DFT results

r2SCAN predicts that tetragonal V2H in P4_2/nmc, tetragonal has a density of 5.86 g/cm³, an energy above competing phases of 43 meV/atom, a cohesive energy of 4.04 eV/atom and a states at Fermi level of 0.71 per eV per atom.